one Mo atom on free-standing pristine monolayer 1H-MoS2, at 6% biaxial tension, where it lands | r2SCAN+rVV10 (remark: this method missed its lab check) | distance from the sheet's mid-plane 2.81 Å
O interstitial in amorphous In-Ga-Zn-O (In:Ga:Zn = 5:1:3), local structure when q = 0: peroxide unit, one O bound to Zn/In at 1.97/2.35 Å, the other to In/In at 2.11/2.16 Å | HISS (remark: a learned potential made the glass; not checked against measurements, and a related check on crystals missed; a single hole may be bound too weakly; one site in one model) | effective correlation energy U -0.46 eV
an isolated pair of neutral S and Pt atoms, lowest electronic state found, relative to the separate atoms | scalar-relativistic ωB97M-V (remark: not checked against measurements; lacks spin-orbit coupling, which matters here) | interaction energy (1 Å apart) 127.8 eV | interaction energy (1.1 Å apart) 77.35 eV | interaction energy (1.2 Å apart) 46.44 eV | interaction energy (1.3 Å apart) 27.07 eV | interaction energy (1.4 Å apart) 14.75 eV | interaction energy (1.5 Å apart) 6.891 eV
amorphous-phase InGaZnO<sub>4</sub>, O atom (bonded to 1 In, 1 Ga and 1 Zn; 3.87 Å from the defect) at an O vacancy (charge 0; the missing O was bonded to 2 In, 1 Ga and 1 Zn; nearest metals In at 1.8 Å, Zn at 1.9 Å, Ga at 2.2 Å, In at 2.7 Å and Zn at 3.2 Å) | r2SCAN (remark: such values missed their lab check; a learned potential made the glass) | quadrupole coupling C_Q of ¹⁷O 5.48 MHz | field-gradient asymmetry η 0.64
surface reaction Al(N(CH<sub>3</sub>)<sub>2</sub>)2(acac)(ads) → Al(N(CH<sub>3</sub>)<sub>2</sub>)2(ads) + acac(ads) on Al/Co-terminated CoAl(110), acac: acetylacetonate | harmonic transition-state theory on RPBE//rev-vdW-DF2 (remark: the reactant is unbound in this method, so this means little) | log10 of the forward rate constant in s⁻¹ (200 °C) 7.2 | log10 of the forward rate constant in s⁻¹ (300 °C) 8.4 | log10 of the forward rate constant in s⁻¹ (400 °C) 9.3
the gas-phase abstraction CuI + H → Cu + HI | CCSD(T)//ωB97X-D3(BJ) (remark: the same calculation in ωB97M-V missed its lab check on activation energies; the saddle lies below the separated products; its basis overbinds saddles with such heavy atoms, so the barrier is probably too low) | activation enthalpy at 298 K (from separated reactants, doublet path) -43.7 kJ/mol
clean Pt(111), one impact of a neutral 4 eV Xe atom, at peak projectile force in an impact at 45° to the surface normal on a slab at 0 K, incoming line at perpendicular distances of 1.37 and 0.74 Å from two uppermost Pt atoms | r2SCAN (remark: not checked against measurements; one trajectory, not a mean) | potential energy (relative to the slab at rest and the projectile far away) 1.63 eV
gas-phase dissociative ionization e⁻ + YH(NHMe)2 → Y(NHMe)2⁺ + H + 2 e⁻ | ωB97M-V//ωB97X-D3(BJ) (remark: not checked against measurements) | thermochemical threshold energy at 0 K 8.34 eV